First-principles data

[DFT (PBE)] orthorhombic molybdenum nickel boride(010) surface, 4.5 Å film: theoretical bandgap energy = 0.00 eV [observed: bulk Mo2NiB2 (Immm): band gap = 0 eV (metallic, no gap)]
[PET-MAD-S 1.6+D3(BJ) (machine-learned potential)] CdZn2S3 [I-4m2]: heat of formation = -0.98 eV atom⁻¹
[DFT (PBEsol)] Zr3Cu3PdSi2 [P-62m]: N(E) within ~0.4 eV of E_F = 0.497 states/eV per atom, Zr3Cu4Si2–Zr3Pd4Si2 mixing energy (P31m endmembers as reference) = 21.79 meV/atom
[LAK] Ta2O5 [Cmmm], (010) surface, 19.7 Å film: E_vac − E_CBM = 4.40 eV [observed: Ta2O5 (phase not stated): electron affinity = 3.3 eV]
[HSE06@PBE] HfGeSi2O8 [C2]: theoretical width of the largest electronic gap close to E_F = 4.188 eV, theoretical energy gap between occupied and unoccupied states = 4.188 eV
[MACE-MPA-0 (machine-learned potential)] Zn2TiO4 (dizinc titanate) [P4322], antimony replacing titanium, 1 in 4: energy of substitution = 5.14 eV
[DFT (PBEsol)] Zn2Cd2S3Se [Cm]: heat of formation = -0.66 eV atom⁻¹
[DFT (LDA)] Hf4S4Te3Se [P1] (remark: doubtful: it includes the strain energy of another functional's geometry): heat of formation = -1.40 eV atom⁻¹
[DFT (PBE)] La2OS2 [Pnma]: theoretical bandgap energy = 2.08 eV
[DFT (PBEsol)] ScGaAl2O6 [R3]: low-frequency dielectric constant = 14.1
[DFT (r2SCAN)] VN [P63/mmc], O substituting for N, 12.5% O: unit-cell edge length a = 2.754 Å, c-axis length = 5.196 Å, average nearest-neighbor distance at the 6-coordinate dopant site = 2.083 Å, relative variation of the volume per atom = 0.461 %
[DFT (r2SCAN)] δ′-dititanium nitride(001) surface, 6.6 Å film: N(E) within ~0.2 eV of E_F = 0.565 states/eV per atom
[AM05] Cu2AgTeS3Cl [Cm]: mean atomic volume = 21.2 Å3/atom
[DFT (PBEsol)] Ti4CN [I-4m2]: mean atomic volume = 12.7 Å3/atom
[DFT (PBEsol)] CoPtNi(11-20) surface [P3m1], 6.5 Å film: WF = 4.85 eV
[HSE06@PBE] w-BN [P63mc], (11-20) surface, 10.2 Å film: valence band maximum below the vacuum level = 7.60 eV
[PBE+D3(BJ)] Sb2SSeTe [R3m], sheet, 2 layers: cleavage energy E_cl = 0.51 J/m²
[PBE+D3(BJ)] Sb2Se2Te [R-3m], magnesium replacing antimony, 25% Mg: unit-cell edge length a = 4.067 Å, c-axis length = 27.85 Å, average nearest-neighbor distance at the 6-coordinate dopant site = 2.861 Å, relative variation of the volume per atom = -4.527 %
[HSE06@PBE] ordered Mg0.5Zn0.5O(11-20) surface [P3m1], 9.8 Å film: E_vac − E_CBM = 3.37 eV
[DFT (PBEsol)] Ag3Pt(111) surface [Pm-3m], 6.9 Å film (remark: doubtful): N(E) within ~0.2 eV of E_F = 0.194 states/eV per atom
[DFT (r2SCAN)] WIrO4(001) surface [P21/c], 10.4 Å film (remark: doubtful: it includes the strain energy of another functional's geometry): surface energy γ = 1.15 J/m²
[LAK] TaSn3Se8 [P2/m], neutral tantalum antisite on the tin site (site 1 of 2), 24-atom cell, from the pure elements (remark: doubtful: it includes the strain energy of another functional's geometry): defect formation enthalpy ΔH_f = -1.45 eV
[DFT (r2SCAN)] B2 CoTi [Pm-3m], (110) surface, 8.4 Å film (remark: doubtful: it includes the strain energy of another functional's geometry): surface energy γ = 2.24 J/m²
[DFT (PBE)] Hf2TiMoC4 [C2/m]: N(E) within ~0.2 eV of E_F = 0.340 states/eV per atom